tetragonal Nd₂MoO₆ (I4₁/acd) was studied in r2SCAN shifted to the HSE06 gap (remark: 4f levels left out), where its optical absorption edge at 1 μm⁻¹ (direct transitions only) equals 3.99 eV, its calculated absorption edge offset above Eg equals 0.14 eV, its optical absorption edge at 10 μm⁻¹ (direct transitions only) equals 4.82 eV, its α at 589 nm (direct transitions only) equals 0.00 per μm and its ideal solar cell efficiency for a 0.5 μm thick absorber with direct absorption only equals 0.0 %. C₁₄H₁₅BrN₂O₄ (P2₁) was studied in r2SCAN+rVV10 shifted to the HSE06 gap, where its optical absorption edge at 1 μm⁻¹ (direct transitions only) equals 5.13 eV, its calculated absorption edge offset above Eg equals 0.13 eV, its optical absorption edge at 10 μm⁻¹ (direct transitions only) equals 5.17 eV, its α at 589 nm (direct transitions only) equals 0.00 per μm and its ideal solar cell efficiency for a 0.5 μm thick absorber with direct absorption only equals 0.0 %. Within r2SCAN+rVV10 shifted to the HSE06 gap, C8H12N2O3 (P21) is found to have an optical absorption edge at 1 μm⁻¹ (direct transitions only) of 6.17 eV, a calculated absorption edge offset above Eg of 0.07 eV, an optical absorption edge at 10 μm⁻¹ (direct transitions only) of 6.31 eV, an α at 589 nm (direct transitions only) of 0.00 per μm and an ideal solar cell efficiency for a 0.5 μm thick absorber with direct absorption only of 0.0 %. Ag2 Be1 Cl4 (I4̄2m) was studied in r2SCAN+rVV10 shifted to the HSE06 gap, where its optical absorption edge at 1 μm⁻¹ (direct transitions only) equals 4.65 eV, its calculated absorption edge offset above Eg equals 0.93 eV, its optical absorption edge at 10 μm⁻¹ (direct transitions only) equals 5.36 eV, its α at 589 nm (direct transitions only) equals 0.00 per μm and its ideal solar cell efficiency for a 0.5 μm thick absorber with direct absorption only equals 0.0 %. Within r2SCAN+rVV10 shifted to the HSE06 gap, C₁₅H₁₃ClNO₂PSe (P1̄) is found to have an optical absorption edge at 1 μm⁻¹ (direct transitions only) of 3.83 eV, a calculated absorption edge offset above Eg of 0.00 eV, an optical absorption edge at 10 μm⁻¹ (direct transitions only) of 4.16 eV, an α at 589 nm (direct transitions only) of 0.00 per μm and an ideal solar cell efficiency for a 0.5 μm thick absorber with direct absorption only of 0.2 %. C₆H₄BaN₂O₅ (P1̄) was studied in r2SCAN+rVV10 shifted to the HSE06 gap, where its optical absorption edge at 1 μm⁻¹ (direct transitions only) equals 4.55 eV, its calculated absorption edge offset above Eg equals 0.09 eV, its optical absorption edge at 10 μm⁻¹ (direct transitions only) equals 4.63 eV, its α at 589 nm (direct transitions only) equals 0.00 per μm and its ideal solar cell efficiency for a 0.5 μm thick absorber with direct absorption only equals 0.0 %. Nb1 O12 P3 Sn1 (R3c) was studied in r2SCAN shifted to the HSE06 gap, where its optical absorption edge at 1 μm⁻¹ (direct transitions only) equals 4.81 eV, its calculated absorption edge offset above Eg equals 0.11 eV, its optical absorption edge at 10 μm⁻¹ (direct transitions only) equals 5.11 eV, its α at 589 nm (direct transitions only) equals 0.00 per μm and its ideal solar cell efficiency for a 0.5 μm thick absorber with direct absorption only equals 0.0 %. ZnMnCl4 (P2/m) was studied in r2SCAN+U+rVV10 shifted to the HSE06 gap, where its optical absorption edge at 1 μm⁻¹ (direct transitions only) equals 5.78 eV, its calculated absorption edge offset above Eg equals 1.08 eV, its optical absorption edge at 10 μm⁻¹ (direct transitions only) equals 6.32 eV, its α at 589 nm (direct transitions only) equals 0.00 per μm and its ideal solar cell efficiency for a 0.5 μm thick absorber with direct absorption only equals 0.0 %. At1 Ba1 H2 (Fmmm) was studied in r2SCAN shifted to the HSE06 gap+SOC, where its optical absorption edge at 1 μm⁻¹ (direct transitions only) equals 3.80 eV, its calculated absorption edge offset above Eg equals 0.51 eV, its optical absorption edge at 10 μm⁻¹ (direct transitions only) equals 4.04 eV, its α at 589 nm (direct transitions only) equals 0.00 per μm and its ideal solar cell efficiency for a 0.5 μm thick absorber with direct absorption only equals 0.4 %. La5 Na1 S8 (I4̄) was studied in r2SCAN shifted to the HSE06 gap, where its optical absorption edge at 1 μm⁻¹ (direct transitions only) equals 3.10 eV, its calculated absorption edge offset above Eg equals 0.26 eV, its optical absorption edge at 10 μm⁻¹ (direct transitions only) equals 3.44 eV, its α at 589 nm (direct transitions only) equals 0.00 per μm and its ideal solar cell efficiency for a 0.5 μm thick absorber with direct absorption only equals 4.2 %. Co1 F4 Li1 (P2₁/c) was studied in r2SCAN+U shifted to the HSE06 gap, where its optical absorption edge at 1 μm⁻¹ (direct transitions only) equals 4.42 eV, its calculated absorption edge offset above Eg equals 0.01 eV, its optical absorption edge at 10 μm⁻¹ (direct transitions only) equals 4.46 eV, its α at 589 nm (direct transitions only) equals 0.00 per μm and its ideal solar cell efficiency for a 0.5 μm thick absorber with direct absorption only equals 0.0 %. Within r2SCAN shifted to the HSE06 gap, Ca2 Mg1 O3 (Immm) is found to have an optical absorption edge at 1 μm⁻¹ (direct transitions only) of 5.89 eV, a calculated absorption edge offset above Eg of 0.04 eV, an optical absorption edge at 10 μm⁻¹ (direct transitions only) of 6.21 eV, an α at 589 nm (direct transitions only) of 0.00 per μm and an ideal solar cell efficiency for a 0.5 μm thick absorber with direct absorption only of 0.0 %. C1 Cd1 F1 O3 Rb1 (P6̄c2) was studied in r2SCAN shifted to the HSE06 gap, where its optical absorption edge at 1 μm⁻¹ (direct transitions only) equals 5.79 eV, its calculated absorption edge offset above Eg equals 0.79 eV, its optical absorption edge at 10 μm⁻¹ (direct transitions only) equals 6.58 eV, its α at 589 nm (direct transitions only) equals 0.00 per μm and its ideal solar cell efficiency for a 0.5 μm thick absorber with direct absorption only equals 0.0 %. Within r2SCAN shifted to the HSE06 gap, Ag3 F8 Pa1 (I4/mmm) is found to have an optical absorption edge at 1 μm⁻¹ (direct transitions only) of 4.14 eV, a calculated absorption edge offset above Eg of 0.04 eV, an optical absorption edge at 10 μm⁻¹ (direct transitions only) of 4.19 eV, an α at 589 nm (direct transitions only) of 0.00 per μm and an ideal solar cell efficiency for a 0.5 μm thick absorber with direct absorption only of 0.0 %. Ba1 Cl4 Li2 (I4̄2d) was studied in r2SCAN+rVV10 shifted to the HSE06 gap, where its optical absorption edge at 1 μm⁻¹ (direct transitions only) equals 7.02 eV, its calculated absorption edge offset above Eg equals 0.09 eV, its optical absorption edge at 10 μm⁻¹ (direct transitions only) equals 7.58 eV, its α at 589 nm (direct transitions only) equals 0.00 per μm and its ideal solar cell efficiency for a 0.5 μm thick absorber with direct absorption only equals 0.0 %. Within r2SCAN+U+rVV10 shifted to the HSE06 gap, Br6 Cs1 U1 V1 (P312) is found to have an optical absorption edge at 1 μm⁻¹ (direct transitions only) of 3.06 eV, a calculated absorption edge offset above Eg of 0.00 eV, an optical absorption edge at 10 μm⁻¹ (direct transitions only) of 3.80 eV, an α at 589 nm (direct transitions only) of 0.00 per μm and an ideal solar cell efficiency for a 0.5 μm thick absorber with direct absorption only of 3.4 %. C₈H₆Cl₃NO (Pc) was studied in r2SCAN+rVV10 shifted to the HSE06 gap, where its optical absorption edge at 1 μm⁻¹ (direct transitions only) equals 4.56 eV, its calculated absorption edge offset above Eg equals 0.27 eV, its optical absorption edge at 10 μm⁻¹ (direct transitions only) equals 4.57 eV, its α at 589 nm (direct transitions only) equals 0.00 per μm and its ideal solar cell efficiency for a 0.5 μm thick absorber with direct absorption only equals 0.0 %. Ge3 Hf1 O9 Rb2 (P6₃/m) was studied in r2SCAN shifted to the HSE06 gap, where its optical absorption edge at 1 μm⁻¹ (direct transitions only) equals 5.95 eV, its calculated absorption edge offset above Eg equals 0.42 eV, its optical absorption edge at 10 μm⁻¹ (direct transitions only) equals 6.65 eV, its α at 589 nm (direct transitions only) equals 0.00 per μm and its ideal solar cell efficiency for a 0.5 μm thick absorber with direct absorption only equals 0.0 %. FeVMoO7 (P-1) was studied in r2SCAN+U shifted to the HSE06 gap, where its optical absorption edge at 1 μm⁻¹ (direct transitions only) equals 3.77 eV, its calculated absorption edge offset above Eg equals 0.07 eV, its optical absorption edge at 10 μm⁻¹ (direct transitions only) equals 4.03 eV, its α at 589 nm (direct transitions only) equals 0.00 per μm and its ideal solar cell efficiency for a 0.5 μm thick absorber with direct absorption only equals 0.3 %. Within r2SCAN+rVV10 shifted to the HSE06 gap, C₁₀H₈N₈Pt (C2/c) is found to have an optical absorption edge at 1 μm⁻¹ (direct transitions only) of 2.89 eV, a calculated absorption edge offset above Eg of 0.02 eV, an optical absorption edge at 10 μm⁻¹ (direct transitions only) of 3.12 eV, an α at 589 nm (direct transitions only) of 0.00 per μm and an ideal solar cell efficiency for a 0.5 μm thick absorber with direct absorption only of 5.3 %. Al22 Mg7 O40 (Cm) was studied in r2SCAN shifted to the HSE06 gap, where its optical absorption edge at 1 μm⁻¹ (direct transitions only) equals 6.57 eV, its calculated absorption edge offset above Eg equals 0.97 eV, its optical absorption edge at 10 μm⁻¹ (direct transitions only) equals 7.85 eV, its α at 589 nm (direct transitions only) equals 0.00 per μm and its ideal solar cell efficiency for a 0.5 μm thick absorber with direct absorption only equals 0.0 %. beta-Na₂UO₄ (Pbca) was studied in r2SCAN shifted to the HSE06 gap, where its optical absorption edge at 1 μm⁻¹ (direct transitions only) equals 4.48 eV, its calculated absorption edge offset above Eg equals 0.43 eV, its optical absorption edge at 10 μm⁻¹ (direct transitions only) equals 4.65 eV, its α at 589 nm (direct transitions only) equals 0.00 per μm and its ideal solar cell efficiency for a 0.5 μm thick absorber with direct absorption only equals 0.0 %. Within r2SCAN+U shifted to the HSE06 gap, Cu2 F12 Ra2 V1 (P1̄) is found to have an optical absorption edge at 1 μm⁻¹ (direct transitions only) of 3.25 eV, a calculated absorption edge offset above Eg of 0.00 eV, an optical absorption edge at 10 μm⁻¹ (direct transitions only) of 3.29 eV, an α at 589 nm (direct transitions only) of 0.00 per μm and an ideal solar cell efficiency for a 0.5 μm thick absorber with direct absorption only of 1.4 %. Bi1 Br6 Ca1 Na1 (P3̄1c) was studied in r2SCAN shifted to the HSE06 gap+SOC, where its optical absorption edge at 1 μm⁻¹ (direct transitions only) equals 3.42 eV, its calculated absorption edge offset above Eg equals 0.06 eV, its optical absorption edge at 10 μm⁻¹ (direct transitions only) equals 3.42 eV, its α at 589 nm (direct transitions only) equals 0.00 per μm and its ideal solar cell efficiency for a 0.5 μm thick absorber with direct absorption only equals 1.6 %. Within r2SCAN+rVV10 shifted to the HSE06 gap, Br2 F1 Y1 (Immm) is found to have an optical absorption edge at 1 μm⁻¹ (direct transitions only) of 5.20 eV, a calculated absorption edge offset above Eg of 0.45 eV, an optical absorption edge at 10 μm⁻¹ (direct transitions only) of 5.51 eV, an α at 589 nm (direct transitions only) of 0.00 per μm and an ideal solar cell efficiency for a 0.5 μm thick absorber with direct absorption only of 0.0 %. H1 Li1 O3 P1 Tl1 (C2) was studied in r2SCAN shifted to the HSE06 gap+SOC, where its optical absorption edge at 1 μm⁻¹ (direct transitions only) equals 4.88 eV, its calculated absorption edge offset above Eg equals 0.14 eV, its optical absorption edge at 10 μm⁻¹ (direct transitions only) equals 4.92 eV, its α at 589 nm (direct transitions only) equals 0.00 per μm and its ideal solar cell efficiency for a 0.5 μm thick absorber with direct absorption only equals 0.0 %. A-type Sm₂O₃ was studied in r2SCAN shifted to the HSE06 gap (remark: 4f levels left out), where its optical absorption edge at 1 μm⁻¹ (direct transitions only) equals 6.10 eV, its calculated absorption edge offset above Eg equals 0.68 eV, its optical absorption edge at 10 μm⁻¹ (direct transitions only) equals 6.23 eV, its α at 589 nm (direct transitions only) equals 0.00 per μm and its ideal solar cell efficiency for a 0.5 μm thick absorber with direct absorption only equals 0.0 %. C₈H₁₀Cl₂O₂Ru (P1̄) was studied in r2SCAN+rVV10 shifted to the HSE06 gap, where its optical absorption edge at 1 μm⁻¹ (direct transitions only) equals 3.82 eV, its calculated absorption edge offset above Eg equals 0.24 eV, its optical absorption edge at 10 μm⁻¹ (direct transitions only) equals 4.36 eV, its α at 589 nm (direct transitions only) equals 0.00 per μm and its ideal solar cell efficiency for a 0.5 μm thick absorber with direct absorption only equals 0.3 %. Mg1 O7 P2 Sn1 (P2₁/c) was studied in r2SCAN shifted to the HSE06 gap, where its optical absorption edge at 1 μm⁻¹ (direct transitions only) equals 4.87 eV, its calculated absorption edge offset above Eg equals 0.12 eV, its optical absorption edge at 10 μm⁻¹ (direct transitions only) equals 4.87 eV, its α at 589 nm (direct transitions only) equals 0.00 per μm and its ideal solar cell efficiency for a 0.5 μm thick absorber with direct absorption only equals 0.0 %. Within r2SCAN shifted to the HSE06 gap, Cs1 F4 Pd1 Rb1 (Pmmm) is found to have an optical absorption edge at 1 μm⁻¹ (direct transitions only) of 6.72 eV, a calculated absorption edge offset above Eg of 2.74 eV, an optical absorption edge at 10 μm⁻¹ (direct transitions only) of 6.89 eV, an α at 589 nm (direct transitions only) of 0.00 per μm and an ideal solar cell efficiency for a 0.5 μm thick absorber with direct absorption only of 0.0 %. Within r2SCAN+rVV10 shifted to the HSE06 gap, C₁₅H₁₄ClN₅O₄ (C2/c) is found to have an optical absorption edge at 1 μm⁻¹ (direct transitions only) of 3.48 eV, a calculated absorption edge offset above Eg of 0.04 eV, an optical absorption edge at 10 μm⁻¹ (direct transitions only) of 3.52 eV, an α at 589 nm (direct transitions only) of 0.00 per μm and an ideal solar cell efficiency for a 0.5 μm thick absorber with direct absorption only of 1.4 %. Au1 Li2 Na1 O2 (Pnnm) was studied in r2SCAN shifted to the HSE06 gap, where its optical absorption edge at 1 μm⁻¹ (direct transitions only) equals 4.17 eV, its calculated absorption edge offset above Eg equals 0.56 eV, its optical absorption edge at 10 μm⁻¹ (direct transitions only) equals 4.37 eV, its α at 589 nm (direct transitions only) equals 0.00 per μm and its ideal solar cell efficiency for a 0.5 μm thick absorber with direct absorption only equals 0.0 %.